Computed values

[PBEsol] intermetallic TiPtHg (space group No. 129), strained +1.2% in shear between [100] and [001] (remark: without LO-TO splitting): highest phonon wavenumber at q = 0 (without LO–TO splitting) = 263 cm-1
[r2SCAN] cerium tin oxide CeSnO4 (space group No. 129), 2/2 superlattice: hole effective mass (harmonic mean over directions) = 1.350 mₑ
[r2SCAN] tin lead gold bromide SnPbAuBr7 (space group No. 1): E_f = -0.80 eV atom⁻¹
[HSE06] intermetallic MgZr2Au3 (space group No. 123): theoretical bandgap energy = 0.00 eV
[r2SCAN] Cs2SeF2Cl4 (space group No. 139): lowest optical phonon frequency at Γ (imaginary shown as negative) = -28.01 cm-1, mean high-frequency relative permittivity = 2.881, directionally averaged long-wavelength refractive index = 1.697, birefringence n∥ − n⊥ relative to the optic axis = -0.202
[SevenNet-l3i5 (machine-learned potential)] intermetallic W2RuIr (space group No. 139): lowest optical phonon frequency at Γ (imaginary shown as negative) = 60.88 cm-1
[LDA] intermetallic CoIrAg (space group No. 107), lattice fixed to that of CoNiAg: net magnetization = 0.18 μ_B/atom
[r2SCAN] copper mercury gallium sulfide CuHg2GaS4 (space group No. 82) (remark: without LO-TO splitting): highest phonon wavenumber at q = 0 (without LO–TO splitting) = 338 cm-1
[BLYP] intermetallic PdAuAgIn (space group No. 47) (remark: doubtful: it relaxed to a cell whose proportions differ from the given one's by over 8%): atomic volume = 19.7 A^3/atom
[PBEsol] lithium strontium iodide Li2SrI4 (space group No. 12): εs = 6.3
[PBEsol] CdHgSeTe (space group P3m1): C44 = 11.37 GPa, Poisson's ratio (Hill) = 0.364, vL (polycrystal) = 3.047 km s⁻¹, transverse elastic wave velocity in the polycrystal = 1.408 km s⁻¹, Debye temperature ΘD from the average sound velocity = 149.5 K
[rev-vdW-DF2] intermetallic MoNi3 (space group No. 223): theoretical bandgap energy = 0.00 eV
[PET-OMat-S (machine-learned potential)] Cd2SnSiP4 (space group No. 82): lowest optical phonon frequency at Γ (imaginary shown as negative) = 61.31 cm-1
[r2SCAN+SOC] intermetallic IrAg5 (space group No. 65): electronic DOS in a window of about ±0.2 eV centered on the Fermi energy = 0.492 states/eV per atom
[PBEsol] intermetallic NbCu (space group No. 123): lowest optical phonon frequency at Γ (imaginary shown as negative) = 181.4 cm-1, basal-plane ρe-ph at room temperature = 10.64 μΩ-cm, c-axis ρe-ph at room temperature = 22.52 μΩ-cm, electron-phonon coupling parameter = 0.648, mean free path le of conduction electrons at room temperature = 4.885 nm
[HSE06] Hf4InGeN2 (space group P-6m2): E_f = -1.11 eV atom⁻¹